DFT results

When Cd incorporated on the Nb sublattice (CdNb) (12-fold site) in Nb5Te4 (space group No. 87) (1 in 15) is calculated with DFT (PBEsol), the substitution energy E_sub is 1.9 eV.
When a PdTiZn2(110) slab (space group No. 216) (6.5 Å film) is calculated with r²SCAN+SOC, the DOS within ~0.2 eV of E_F is 0.810 states/eV per atom.
When Ge3Sn (space group No. 148) is calculated with DFT (r2SCAN), the a-axis length is 10.40 Å, the c lattice constant is 6.066 Å, the D_calc is 5.906 g/cm^3, the mean nearest-neighbour distance is 2.519 Å and the shortest interatomic contact is 2.454 Å.
When an AuBaO2(110) slab (space group No. 12) (14.7 Å film) is calculated with r²SCAN+D3(BJ)-ATM (remark: doubtful: it includes the strain energy of another functional's geometry), the specific surface energy is 1.3 J/m2.
We ran r²SCAN+SOC on Zn substituting for Ga in Ti10Ga6C (space group P-31m) (1 in 18) and found that its DOS within ~0.4 eV of E_F is 0.862 states/eV per atom.
When a neutral Hf-on-Ti antisite (site 2 of 2) in HfTi3Mo4C8 (space group P2/m) (32-atom cell) is calculated with DFT (PBEsol), the DOS within ~0.4 eV of E_F is 0.329 states/eV per atom.
We ran DFT (PBEsol) on MgO3Ru (space group No. 182) and found that its θ_D from the mean sound velocity is 531.4 K.
We ran SevenNet-0 (machine-learned potential) on Ag2O5Pr2 (space group No. 12) and found that its G_VRH is 30.75 GPa, its polycrystalline Young's modulus (Hill) is 81.75 GPa, its frequency of the highest optical mode at Γ in the computed cell is 482.4 cm⁻¹, its VRH Poisson's ratio is 0.329, its polycrystalline longitudinal elastic wave velocity v_l is 4.181 km/s and its polycrystalline transverse sound velocity is 2.109 km/s.